Calculated properties

orthorhombic Ti₃GeN in Cmcm by phonons alone in r²SCAN, at 300 K -> mean free path of electrons at 300 K in r2SCAN, with any correction for spin-orbit coupling 5.7 nm, phonon-limited resistivity at 300 K 30.74 μΩ cm
orthorhombic Mo₃Nb₄Ti in Pmmm by phonons alone in r²SCAN, at 300 K -> mean free path of electrons at 300 K in r2SCAN, with any correction for spin-orbit coupling 5.1 nm, phonon-limited resistivity at 300 K in r2SCAN, with any correction for spin-orbit coupling 18.93 μΩ cm
cubic SnLa₃O in Pm-3m by the Boltzmann equation for a metal (on r²SCAN's electron-phonon coupling, with PBEsol's spin-orbit correction) -> mean free path of electrons at 300 K in r2SCAN, with any correction for spin-orbit coupling 2.7 nm, phonon-limited resistivity at 300 K 44.67 μΩ cm, resistivity at 300 K of a square wire 8 nm wide in r2SCAN, with any correction for spin-orbit coupling 53.7 μΩ cm, Drude lifetime of the electrons at 300 K in r2SCAN, with any correction for spin-orbit coupling 5.0 fs, ratio of the highest to the lowest resistivity by direction in r2SCAN, with any correction for spin-orbit coupling 1.00, phonon-limited resistivity at 300 K along the best direction in r2SCAN, with any correction for spin-orbit coupling 44.67 μΩ cm
rhombohedral PdBr in R-3m by phonons alone in r²SCAN, at 300 K -> mean free path of electrons at 300 K in r2SCAN, with any correction for spin-orbit coupling 4.0 nm, phonon-limited resistivity at 300 K in r2SCAN, with any correction for spin-orbit coupling 125.31 μΩ cm
rock-salt SnAs in Fm-3m by the Boltzmann equation for a metal (on r²SCAN's electron-phonon coupling, with PBEsol's spin-orbit correction) -> mean free path of electrons at 300 K in r2SCAN, with any correction for spin-orbit coupling 10.1 nm, phonon-limited resistivity at 300 K 9.63 μΩ cm, resistivity at 300 K of a square wire 8 nm wide in r2SCAN, with any correction for spin-orbit coupling 16.1 μΩ cm, Drude lifetime of the electrons at 300 K in r2SCAN, with any correction for spin-orbit coupling 6.6 fs, ratio of the highest to the lowest resistivity by direction in r2SCAN, with any correction for spin-orbit coupling 1.00, phonon-limited resistivity at 300 K along the best direction in r2SCAN, with any correction for spin-orbit coupling 9.63 μΩ cm; vs expt.: resistivity = 50 μΩ cm (298 K)
AlV₄C₃ MAX phase by phonons alone in r²SCAN, at 300 K -> mean free path of electrons at 300 K in r2SCAN, with any correction for spin-orbit coupling 6.3 nm, phonon-limited resistivity at 300 K 37.08 μΩ cm
tetragonal PtTa in P4/mmm by the Boltzmann equation for a metal (on r²SCAN's electron-phonon coupling, with PBEsol's spin-orbit correction) -> mean free path of electrons at 300 K in r2SCAN, with any correction for spin-orbit coupling 9.1 nm, phonon-limited resistivity at 300 K in r2SCAN, with any correction for spin-orbit coupling 11.00 μΩ cm, resistivity at 300 K of a square wire 8 nm wide in r2SCAN, with any correction for spin-orbit coupling 16.2 μΩ cm, Drude lifetime of the electrons at 300 K in r2SCAN, with any correction for spin-orbit coupling 11.0 fs, ratio of the highest to the lowest resistivity by direction 1.02, phonon-limited resistivity at 300 K along the best direction 10.88 μΩ cm
ScNb2B6 in P6/mmm by phonons alone in r²SCAN, at 300 K -> mean free path of electrons at 300 K in r2SCAN, with any correction for spin-orbit coupling 14.6 nm, phonon-limited resistivity at 300 K in r2SCAN, with any correction for spin-orbit coupling 7.91 μΩ cm
cubic Hf₃MgN₄ in Pm-3m by the Boltzmann equation for a metal (on r²SCAN's electron-phonon coupling, with PBEsol's spin-orbit correction) -> mean free path of electrons at 300 K in r2SCAN, with any correction for spin-orbit coupling 7.9 nm, phonon-limited resistivity at 300 K 16.50 μΩ cm, resistivity at 300 K of a square wire 8 nm wide in r2SCAN, with any correction for spin-orbit coupling 25.0 μΩ cm, Drude lifetime of the electrons at 300 K in r2SCAN, with any correction for spin-orbit coupling 6.6 fs, ratio of the highest to the lowest resistivity by direction in r2SCAN, with any correction for spin-orbit coupling 1.00, phonon-limited resistivity at 300 K along the best direction in r2SCAN, with any correction for spin-orbit coupling 16.50 μΩ cm
cubic RuMoNb₂ in Fm-3m by phonons alone in r²SCAN, at 300 K -> mean free path of electrons at 300 K in r2SCAN, with any correction for spin-orbit coupling 16.7 nm, phonon-limited resistivity at 300 K in r2SCAN, with any correction for spin-orbit coupling 11.35 μΩ cm
orthorhombic Zn₂PdCa₂ in Immm by phonons alone in r²SCAN, at 300 K -> mean free path of electrons at 300 K in r2SCAN, with any correction for spin-orbit coupling 7.6 nm, phonon-limited resistivity at 300 K 19.73 μΩ cm
tetragonal Ga₃RhYGe in I4mm by phonons alone in r²SCAN, at 300 K -> mean free path of electrons at 300 K in r2SCAN, with any correction for spin-orbit coupling 6.7 nm, phonon-limited resistivity at 300 K 33.12 μΩ cm